First-principles data

When AuInSe$_2$ in I$\bar{4}$2m is calculated with HSEsol, the calculated electronic band gap is 2.5 eV. When trirutile Cr$_2$TeO$_6$ is calculated with HSE, the formation energy is -1.8 eV/atom. When NaTaO$_3$ in R$\bar{3}$c is calculated with r²SCAN, the net magnetic moment μ is 0.0 μB/atom. We ran r2SCAN+D4 on Ge$_2$AsTe$_3$I in R$\bar{3}$m and found that its ρ is 5.96 g/cm³ and its formation energy with respect to competing phases is 42 meV per atom. When CsSc$_{16}$N$_{16}$ in I4/mmm is calculated with r²SCAN, the formation energy is -2.0 eV/atom. We ran r²SCAN on Ni$_7$CoNSe$_{15}$ in Cm and found that its ρ is 6.49 g/cm³, its formation energy with respect to competing phases is 124 meV per atom, its cohesive energy of the solid is 3.53 eV/atom and its total DOS at the Fermi energy is 0.14 per eV per atom. We ran r²SCAN on NaTa$_3$N$_4$ in P$\bar{3}$m1 and found that its ρ is 11.55 g/cm³, its formation energy with respect to competing phases is 176 meV per atom, its cohesive energy of the solid is 6.57 eV/atom and its total DOS at the Fermi energy is 0.04 per eV per atom. When BaCu$_{10}$MnSb$_4$S$_{13}$ in Fmm2 is calculated with r²SCAN, the ρ is 4.89 g/cm³, the formation energy with respect to competing phases is 70 meV per atom and the cohesive energy of the solid is 3.66 eV/atom. When rhombohedral BaTiO$_3$ in R3m is calculated with r²SCAN, the calculated electronic band gap is 2.9 eV. When BaTiO3 (tetragonal, P4mm) is measured, the band gap is 3.3 eV. We ran r²SCAN on Mo$_3$MnSi$_8$ in C2/m and found that its formation energy is -0.4 eV/atom. When FeAl$_4$ in C2/c is calculated with r²SCAN, the formation energy is -0.1 eV/atom. We ran r2SCAN+rVV10 on Zn$_5$Ga$_{10}$Se$_{12}$S$_8$ in I$\bar{4}$2m and found that its shallow-donor binding energy in the hydrogenic effective-mass approximation is 30.5 meV, its donor Bohr radius is 24.9 angstrom and its effective static dielectric constant seen by a point charge is 9.5.